DFT results

crystal & symmetry & method & remark & formation energy referenced to the Fmmm phases of Nb$_4$Pt and Ta$_4$Pt [meV atom⁻¹] \\
\hline
Ta$_5$Nb$_3$Pt$_2$ intermetallic & Amm2 & DFT (LDA) & doubtful: it includes the strain energy of another functional's geometry & 0.652 \\